{"formula": "MoRu₆Al₅", "sg": "Immm", "case": "(001)-oriented surface, film thickness 12.7 Å", "xc": "hybrid DFT (HSE06)", "average DOS within approximately ±0.2 eV of the Fermi level [states/eV per atom]": 0.382}
{"formula": "VS₂", "sg": "Cmce", "case": "freestanding sheet, 1L", "xc": "rev-vdW-DF2+SOC", "average DOS within approximately ±0.2 eV of the Fermi level [states/eV per atom]": 0.500, "maximum local spin moment [μ_B]": 0.793, "maximum magnitude of the site-projected orbital moment [μ_B]": 0.001}
{"formula": "Ti₂PtNi₂", "sg": "P4/mbm", "case": "(100)-oriented surface, film thickness 6.7 Å", "xc": "hybrid DFT (HSE06)", "average DOS within approximately ±0.2 eV of the Fermi level [states/eV per atom]": 0.354}
{"formula": "TiNbSi₄", "sg": "F222", "case": "(110)-oriented surface, film thickness 8.3 Å", "xc": "rev-vdW-DF2", "average DOS within approximately ±0.2 eV of the Fermi level [states/eV per atom]": 0.481}
{"formula": "Zr4MnRh3", "sg": "P4/mmm", "case": "(110) surface, 4.6 Å film", "xc": "hybrid DFT (HSE06)", "remark": "doubtful", "average DOS within approximately ±0.2 eV of the Fermi level [states/eV per atom]": 0.668}
{"formula": "Y2Pt2In", "sg": "P4/mbm", "xc": "DFT (r2SCAN)", "remark": "doubtful", "average DOS within approximately ±0.2 eV of the Fermi level [states/eV per atom]": 0.497}
{"formula": "TaW₂B₄", "sg": "Immm", "xc": "hybrid DFT (HSE06)", "average DOS within approximately ±0.2 eV of the Fermi level [states/eV per atom]": 0.254}
{"formula": "YGeS", "sg": "P4/nmm", "case": "(101)-oriented surface, film thickness 10.3 Å", "xc": "DFT (PBEsol)", "remark": "doubtful", "average DOS within approximately ±0.2 eV of the Fermi level [states/eV per atom]": 0.202}
{"formula": "PdAu₆In₂", "sg": "C2/m", "xc": "optB88-vdW", "average DOS within approximately ±0.2 eV of the Fermi level [states/eV per atom]": 0.290}
{"formula": "CoNi₂Zn", "sg": "R-3m", "case": "(10-10)-oriented surface, film thickness 5.1 Å", "xc": "DFT (r2SCAN)", "average DOS within approximately ±0.2 eV of the Fermi level [states/eV per atom]": 0.904, "spin polarisation near the Fermi level [%]": -61.51, "maximum local spin moment [μ_B]": 2.118}
{"formula": "ZrAu₂Al", "sg": "Fm-3m", "case": "(110)-oriented surface, film thickness 4.6 Å", "xc": "optPBE-vdW", "average DOS within approximately ±0.2 eV of the Fermi level [states/eV per atom]": 0.814}
{"formula": "VPtGa", "sg": "I4mm", "case": "(100)-oriented surface, film thickness 9.7 Å", "xc": "HISS", "average DOS within approximately ±0.2 eV of the Fermi level [states/eV per atom]": 0.325}